When HgGa2S4 in Ama2, #40 is calculated with rSCAN (remark: doubtful: it includes the strain energy of another functional's geometry), the ΔH_f is -0.65 eV/atom.
When SnZnTe2 in R-3m, #166 is calculated with PBEsol, the mean density of states in a window of roughly ±0.2 eV centred on E_F is 0.324 states/eV per atom and the ⟨v_F⟩ is 7.821 10⁵ m/s.